{"formula": "WMoS2Se2", "sg": "P-6m2", "xc": "DFT (LDA)", "V/N [Å3/atom]": 18}
{"formula": "monoclinic Rb₂SnPbAsBi", "sg": "Cm", "xc": "DFT-HSE06", "V/N [Å3/atom]": 38}
{"formula": "tetragonal RhPdAs", "sg": "P4/nmm", "xc": "DFT (LDA)", "V/N [Å3/atom]": 15}
{"formula": "tetragonal VW₅Sn₂", "sg": "P4̄m2", "xc": "DFT-r2SCAN", "V/N [Å3/atom]": 16}
{"formula": "cubic ZrPdPtTl", "sg": "F4̄3m", "xc": "DFT-r2SCAN", "V/N [Å3/atom]": 18}
{"formula": "rhombohedral Y₂Zr₂Rh₃", "sg": "R3̄m", "xc": "MACE-MPA-0 (machine-learned potential)", "V/N [Å3/atom]": 21}
{"formula": "hexagonal AlAuB₄", "sg": "P6/mmm", "xc": "DFT-PBEsol", "V/N [Å3/atom]": 9}
{"formula": "orthorhombic Y₂ScAlN₄", "sg": "Pmmm", "xc": "PET-MAD-S 1.6 (machine-learned potential)", "V/N [Å3/atom]": 13}
{"formula": "orthorhombic Ge₃O₄", "sg": "Pbam", "xc": "DFT-r2SCAN", "V/N [Å3/atom]": 13}
{"formula": "cubic K₃VTe₄", "sg": "I4̄3m", "xc": "vdW-DF3-opt2", "V/N [Å3/atom]": 36}
{"formula": "orthorhombic Hf₄Ru₃Co", "sg": "Pmmm", "case": "biaxially strained by -1% in the (001) plane", "xc": "DFT-PBEsol", "V/N [Å3/atom]": 16}
{"formula": "rhombohedral MgLuPd₄In₂", "sg": "R3̄m", "xc": "PET-MAD-S 1.6 (machine-learned potential)", "V/N [Å3/atom]": 18}